DFT results

Compound & System & Theory & Remark & Highest filled level relative to the vacuum (on the atom's side) [eV] & Lowest empty level relative to the vacuum (on the atom's side) [eV] \\
\hline
one Cd atom on free-standing monolayer 1H-WS2 with a vacancy of one W and three of its S neighbours (cut from the upper face) & where it lands from above, in a periodic sheet of 77 atoms & r2SCAN+rVV10 & - & -5.55 & -4.87 \\
one In atom on free-standing pristine monolayer h-BN, at 2% biaxial tension & where it lands, in a periodic sheet of 72 atoms & HSE06+rVV10 on r2SCAN+rVV10 geometries & - & -3.12 & -2.22 \\
one Ga atom on suspended single-layer 1H-MoTe$_2$ with two vertically aligned Te vacancies, one per face & adsorption geometry, 61-atom sheet under periodic boundary conditions & r2SCAN+rVV10 & - & -4.76 & -4.23 \\
one Cd atom on free-standing monolayer 1T-PtS2 with one S vacancy in the upper face & where it lands from above, in a periodic sheet of 47 atoms & HSE06+rVV10 on r2SCAN+rVV10 geometries & - & -5.83 & -4.56 \\
single Pb atom on free-standing monolayer 1H-MoTe$_2$ with one Te of the top layer substituted by O & adsorption from the upper side, 63 sheet atoms per supercell & HSE06+rVV10 on r2SCAN+rVV10 geometries & - & -4.18 & -3.64 \\
Cs single atom + V_Se(top) + V_Se(bottom), nearest pair, in free-standing 1T-PtSe$_2$ monolayer & adsorption geometry, 46-atom sheet under periodic boundary conditions & HSE06+rVV10 on r2SCAN+rVV10 geometries & - & -4.66 & -3.65 \\
one Sr atom on free-standing 1L 1H-MoS$_2$ with a 21.8°-misoriented 5-7 tilt boundary with S-S bonds & adsorption geometry, 120-atom sheet under periodic boundary conditions & r2SCAN+rVV10 & the cell has a second, opposite boundary; the spin state depends on the k-mesh & -4.77 & -4.71 \\
single Sr atom on freestanding 1T-HfS$_2$ monolayer with one S vacancy in the top S layer & adsorption from the upper side, 47 sheet atoms per supercell & HSE06+rVV10 on r2SCAN+rVV10 geometries & the spin state depends on the k-mesh & -4.08 & -3.81 \\
Na adatom on freestanding 1H-MoS$_2$ (monolayer, ε = 4% biaxial tension) with one S vacancy on each side, nearest to each other & adsorption geometry, 79-atom sheet under periodic boundary conditions & r2SCAN+rVV10 & - & -5.18 & -4.59 \\
Cs single atom + V_S(top) + V_S(bottom), nearest pair, in free-standing 1T-PtS$_2$ monolayer & adsorption geometry, 46-atom sheet under periodic boundary conditions & HSE06+rVV10 on r2SCAN+rVV10 geometries & - & -4.96 & -3.75 \\
one V atom on free-standing monolayer 1T-PtSe2 with one Pt vacancy & where it lands from above, in a periodic sheet of 47 atoms & r2SCAN+rVV10 & - & -4.57 & -4.34 \\
one Zr atom on free-standing monolayer 1H-WS2 with a vacancy of one W and all its six S neighbours & where it lands, in a periodic sheet of 74 atoms & HSE06+rVV10 on r2SCAN+rVV10 geometries & - & -5.73 & -5.22 \\
one Ca atom on free-standing monolayer 1H-MoTe2 with one Te vacancy in the upper face & where it lands from above, in a periodic sheet of 62 atoms & r2SCAN+rVV10 & - & -4.53 & -3.63 \\